Calculated properties

As substituting for Te in MgTe (Imm2) (under +0.5% of biaxial strain in the (110) plane, 1 in 16) was studied in PBEsol, where its lattice constant a equals 4.474 Å, its lattice constant b equals 4.577 Å, its lattice constant c equals 6.473 Å, its mean distance from the doped site to its 4 nearest neighbours equals 2.587 Å and its change in volume per atom equals -1.295 %.
Within PET-OMat-S (machine-learned potential), the point defect Sb(Te) (site 7 of 8) in monoclinic NbWMo₂Te₈ (Pm, No. 6) (1-in-32 replacement) (remark: doubtful: it includes the strain energy of another functional's geometry) is found to have a substitution energy of 0.69 eV.